{"compound": "amorphous HfO₂ surface at a coverage of 6.7 OH per nm²", "system": "C atom (bonded to 3 H and Si; one of 2 alike) of intact adsorbed SiMe2Cl2, at a coverage of 0.84/nm²", "method": "r²SCAN+rVV10", "remark": "one small patch, and a learned potential made the glass; at best metastable, as a reacted form is lower; a bond of the surface opens", "bond length C-H [Å]": 1.09, "bond length C-Si [Å]": 1.86, "height above the adsorbate-free surface's top heavy atom [Å]": 1.0}
{"compound": "Cl on N's site beside a vacancy of N in free-standing monolayer h-BN", "method": "rev-vdW-DF2", "most stable charge with Fermi level in mid gap [e]": 0.00}
{"compound": "cubic AlSb (aluminum antimonide)", "space_group": "F4̄3m", "system": "primary Al recoil, primary knock-on atom with 4 bonds to Sb, initial kinetic energy 15.7 eV, directed along [1 1 0.17], 28° from head-on with a bonded neighbor, aimed 0.5 Å wide of the Al atom 4.3 Å ahead, one 144-atom simulation at 0 K", "method": "r²SCAN molecular dynamics", "kinetic energy of the struck atom (at 36 fs) [eV]": 8.53, "kinetic energy of the struck atom (at 53.74 fs) [eV]": 3.54, "kinetic energy of the struck atom (at 81.68 fs) [eV]": 2.83, "kinetic energy of the struck atom (at 122.09 fs) [eV]": 1.29, "kinetic energy of the struck atom (at 182.39 fs) [eV]": 0.33, "kinetic energy of the struck atom (at 273.4 fs) [eV]": 0.08}
{"compound": "the reaction TiCpCl3* → TiCpCl2* + Cl* on Al-terminated γ-TiAl(110) precovered with 17.5 Al per nm²", "system": "1.37 nm² cell", "method": "r²SCAN+rVV10//rev-vdW-DF2", "remark": "the same calculation in rev-vdW-DF2 missed its lab check on clean surfaces' barriers; the energy of spin polarization is rev-vdW-DF2's; an adsorbed state may be short-lived; the slab's lower magnetic state isn't used", "activation barrier from the adsorbed reactant [eV]": 0.06}